Calculated properties

With TM, we obtain for Ge6Si9Sb [P1] (close pair) (remark: doubtful: it includes the strain energy of another functional's geometry) an energy of the pair relative to the two isolated defects of 0.321 eV.
Calculations on HfNiZn11 [P-1] with r2SCAN yield an average DOS within approximately ±0.4 eV of the Fermi level of 0.297 states/eV per atom.
Calculations on FeNi5P [P4/mmm] with PBEsol yield an a of 3.547 Å, a unit-cell parameter c of 6.142 Å, a calculated density of 8.170 g/cm³, a nearest-neighbor distance averaged over all atoms of 2.292 Å and an average distance from P to its 8 nearest neighbors of 2.213 Å.
With HISS, we obtain for the (100) face of Nb8Ni intermetallic [I4/mmm] (film thickness 14.3 Å) a work function φ of 3.58 eV.
With HSE06, we obtain for a neutral Se vacancy (site 1 of 2) in a sheet of Mo2SSe2Te (36-atom cell) (remark: doubtful) an ionisation energy of 5.04 eV.
Calculations on the point defect Lu_Y (3-fold site) in Y3InN2 (yttrium indium nitride) [P63/mmc] (1/18 substitution) with PBEsol yield an average DOS within approximately ±0.4 eV of the Fermi level of 0.417 states/eV per atom.
Calculations on Y5ScIn2N2 (yttrium scandium indium nitride) [I4/mmm] with r2SCAN yield a mean atomic volume of 21.5 Å³/atom.
With PBEsol+DMFT, we obtain for V2Mn3CoSi2 (vanadium manganese cobalt silicide) [R3m] a maximum long-time d-shell magnetic moment in the paramagnetic phase of 0.130 μ_B and an instantaneous d-shell moment (maximum over sites) of 1.807 μ_B.
With HSE06, we obtain for P substituting for Si (site 3 of 6) in Sn3GeSi6 [Cm] (1 in 18) (remark: doubtful) a total spin moment m_s of the cell of 0.500 μ_B and a maximum atom-resolved spin moment of 0.035 μ_B.
With LDA, we obtain for the YPo (001) surface [Fm-3m] (film thickness 9.4 Å) (remark: doubtful: it includes the strain energy of another functional's geometry) a surface formation energy of 0.52 J m⁻².
With r2SCAN, we obtain for WTiO4 (tungsten titanium oxide) [Pmc21] an a of 3.895 Å, a length of lattice vector b of 9.128 Å and a unit-cell parameter c of 5.461 Å.
With PBEsol, we obtain for the neutral point defect V_C in Zr5C2N3 [I4/mmm] (periodic cell with 50 atoms) an average DOS within approximately ±0.4 eV of the Fermi level of 0.262 states/eV per atom.
With HISS+SOC, we obtain for the Bi2Se2Te (010) surface [Immm] (film thickness 8.7 Å) a CBM depth below vacuum of 5.25 eV.
With PBEsol, we obtain for the point defect Cd_Mg in MgPt3 intermetallic [Cmmm] (1/8 substitution) a substitution energy E_sub of 1.23 eV.
Calculations on the neutral point defect V_Ti in TiSi3TaC5 [P3m1] (pure-element reservoirs, 40-atom supercell) with MACE-MPA-0 (machine-learned potential) yield an energy of formation of 5.21 eV.
Calculations on the (11-20) face of PtAu3 intermetallic [P-6m2] (film thickness 8.4 Å) with HSE06 yield a calculated band gap E_g of 0.00 eV.
Calculations on the (11-20) surface of Sc4Au3In [R-3m] (7.2 Å film) with HSE06 (remark: doubtful: it includes the strain energy of another functional's geometry) yield a surface formation energy of 1.15 J m⁻².
Calculations on the (001) face of Ca3CrN3 (calcium chromium nitride) [Cmcm] (film thickness 7.5 Å) with LDA yield a magnetic moment per atom of 0.14 μB/atom.
With r2SCAN, we obtain for the (010) face of Nb2Co3Ag intermetallic [Ama2] (film thickness 12.4 Å) a nearest-neighbor distance averaged over all atoms of 2.417 Å, a separation of the film's two opposite outermost atomic planes of 11.18 Å and a shortest interatomic distance of 2.304 Å.
Calculations on Sr2SiGeS6 [Fm-3m] with mBEEF (remark: doubtful: the cell and its end members may not have kept one structure) yield a ΔE_mix vs. Pm-3m SrSiS3 and Pm-3m SrGeS3 of -18.00 meV/atom.
With PBEsol, we obtain for the (001) face of CuPdBiSe3 (copper palladium bismuth selenide) [P212121] (film thickness 20.0 Å) a surface formation energy of 0.28 J m⁻².
Calculations on the point defect Bi_Sb in PtSbSe [P213] (1/16 substitution) with r2SCAN+SOC (remark: doubtful: it includes the strain energy of another functional's geometry) yield a substitution energy E_sub of 0.37 eV.
With r2SCAN, we obtain for the point defect P_S (next to 2 Cd and 2 Mg) in Mg3Cd3S2Te4 [P1] (1/6 substitution) a substitution energy E_sub of 2.56 eV.
Calculations on the ordered Ta0.5Nb0.5Au (010) surface [Cmm2] (film thickness 4.2 Å) with r2SCAN yield a work function φ of 4.53 eV.